Computed values

## ScGaAl6N8 (space group C2/m), +1.5% biaxial strain in the (100) plane
PBEsol results
me*: 0.67 mₑ

## MgHgZn2Te4 (space group P-4m2, tetragonal), ε_[100] = -2.25%, uniaxial
PBEsol results
me*: 0.06 mₑ